Computed values

DFT (r2SCAN) run on (1 0 0)-oriented Co2Cu5 surface in Immm, 4.9 Å thick film finished: work function = 4.38 eV
DFT (r2SCAN) run on (11-20)-oriented HfPo surface in P63/mmc, 5.6 Å thick film finished: work function = 3.65 eV
DFT (r2SCAN) run on (1 0 1)-oriented AgIn8 surface in I4/mmm, 8.2 Å thick film (remark: doubtful: the cells may differ in a second way, such as a distortion that only some of them made, so their differences needn't come from the stated change) finished: work function = 3.84 eV
GAM run on (1 1 0)-oriented CoPt8 surface in I4/mmm, 17.5 Å thick film (remark: doubtful) finished: work function = 5.30 eV
hybrid DFT (HSE06) run on (1 0 0)-oriented PtIn5 surface in P21/m, 12.5 Å thick film finished: work function = 4.13 eV
mBEEF run on (1 1 0)-oriented Y3ScAg2 surface in P4/mmm, 10.0 Å thick film finished: work function = 3.16 eV
DFT (r2SCAN) run on Mn2Rh3Ge, (010)-oriented slab, film thickness ~13 Å, plane indexed on the ordered lattice, Re replacing the outermost Mn atoms (remark: doubtful) finished: work function = 4.90 eV
DFT (r2SCAN) run on (0 0 1)-oriented TiCoAl surface in Cmcm, 10.0 Å thick film finished: work function = 4.13 eV